Task: estimate the hybrid DFT (HSE06) result for a Ca substitutional on Hf (Ca_Hf) in cotunnite HfO2 (1 out of 16).
Answer: net spin magnetic moment per cell 2 Bohr magnetons

Task: estimate the r²SCAN+D3(BJ) result for the neutral Ge vacancy (V_Ge) in SrMoGeO5 (C2/c) (32-atom simulation cell) (remark: doubtful: the moment doesn't fit the electron count, so bands are partly filled on this k-mesh).
Answer: net spin magnetic moment per cell 1.333 Bohr magnetons and largest local spin magnetic moment μ_spin 0.339 Bohr magnetons